Simulation summary

CH3C(C)OH* → CH3CC* + OH* on Ru(0001) | RPBE//rev-vdW-DF2 | energy barrier for the surface reaction from the adsorbed initial state 0.79 eV